{"compound": "HfSnSi2O8", "space_group": "Pm", "system": "biaxially strained by +3% in the (001) plane", "method": "GGA-PBEsol", "hole effective mass mh* harmonically averaged over directions [m_e]": 1.742, "mean in-plane stress (negative in compression) [GPa]": 9.583}